compound & case & functional & remark & mean Born dynamical charge of strontium in the a direction [e] & average Z*$_{bb}$(Sr) [e] & average c-axis Born charge of strontium [e] & mean Born dynamical charge of barium in the a direction [e] & average Z*$_{bb}$(Ba) [e] & average c-axis Born charge of barium [e] \\
\hline
a (001) superlattice of perovskite SrZrO3 and BaZrO3 & 1 and 1 cation planes in turn, stress-free, space group P21/m, pseudocubic axes a ≤ b & PBEsol on r²SCAN+rVV10 geometries & not checked against measurements; its symmetry isn't settled & 2.48 & 2.58 & 2.61 & 2.61 & 2.81 & 2.62 \\